amorphous InGaZnO4 (cooled at 3 K/ps), In atom (with a share of the trapped electrons; neighbours O at 2.13, 2.23, 2.38 and 2.46 Å; nearest metal Ga at 3.14 Å; 3.99 Å from the defect) at interstitial H (charge -1; as a hydroxyl; nearest metals Zn at 2.4 Å, Ga at 2.5 Å, In at 2.6 Å, In at 2.7 Å and Zn at 3.0 Å) / r2SCAN (remark: not checked against measurements; a learned potential made the glass; it may ionize in a larger cell; metals trap two of the electrons, and in HSE06 such forms are almost never as stable as charge +1; includes a lasting rearrangement of the glass; without the cell's charged background, about 0.2 eV higher per unit of positive charge; with the core hole its sign may differ) / initial-state contribution to the In 1s binding energy shift from the average over In atoms in the defect-free film 0.36 eV / initial-state chemical shift of the In 1s XPS binding energy from the same atom's defect-free value -0.15 eV